| Formula | Symmetry | Method | Remark | Average distance from the Te site to its 6 nearest neighbors [Å] |
|---|---|---|---|---|
| Y6TeO12 | R-3 | PBE | doubtful | 1.982 |